{"formula": "InGaZnO4 (amorphous)", "case": "H atom (neighbours Zn at 1.76 Å (which has 3 O), In at 1.89 Å (4 O); nearest O at 2.76 and 2.82 Å) at an O vacancy holding one H (charge +1; as H on metal; the missing O was bonded to 2 In, 1 Ga and 1 Zn; nearest metals In at 2.0 Å, Zn at 2.1 Å, Ga at 2.2 Å, In at 2.8 Å and Zn at 3.2 Å)", "xc": "HSE06 on r²SCAN geometries", "remark": "such values missed their lab check, which had only other elements; a learned potential made the glass", "C_Q (e²qQ/h) of ²H [MHz]": 0.048, "EFG tensor asymmetry": 0.50}